Simulation summary

| Formula | Symmetry | System | Theory | Remark | Result | measured |
|---|---|---|---|---|---|---|
| Sn$_2$SrZn$_2$(010) surface | P2$_1$/m, #11 | 4.5 Å thick | v2-sregTM | doubtful | density of states within about 0.2 eV of the Fermi level 0.245 states/eV per atom | - |
| ZnO | I4/m | (110) surface, 17.4 Å film | r2SCAN meta-GGA | - | ionization energy 6.02 eV | ZnO (P63mc): ionisation energy 7.7 eV (hole-blocking layer, quoted as HOMO level) |
| AgSc$_2$Si$_2$ | P4/mbm, #127 | - | MS-PBEl | - | density of states within about 0.4 eV of the Fermi level 0.451 states/eV per atom | - |
| Ca2La3Ir2 | C2/m | (110) surface, 11.2 Å film | TASK | - | calculated band gap 0.00 eV | - |